| formula | system | functional | remark | length of the shortest ruthenium–ruthenium bond [Å] | maximum bond distance r<sub>max</sub>(Ru–Ru) [Å] | bond length between surface Ru and adsorbate O [Å] |
|---|---|---|---|---|---|---|
| 0.25 ML O(hcp)/Ru(0001)-(2×2) | surface Ru atom (bonded to 9 Ru, and to O of the adsorbate; 1.2 Å below the adsorbate-free surface's top heavy atom) beside the adsorbed product of the step MeOH → OMe* + H* (MeOH dissociates at a bond to H), coverage 0.99 per nm² | r²SCAN+rVV10 | the product may have lower forms | 2.56 | 2.73 | 2.12 |